{"formula": "a parallel bilayer of MoSi2N4 midway between AbBcBbA BcCaCcB and AbBcBbA CaAbAaC stacking", "case": "sites lettered from the bottom, anions in capitals, in an applied vertical field D/ε0, positive upward, atoms held fixed", "xc": "r2SCAN+rVV10", "remark": "not checked against measurements", "energy relative to AbBcBbA BcCaCcB stacking at 2 V/nm [meV per unit cell]": 13.53}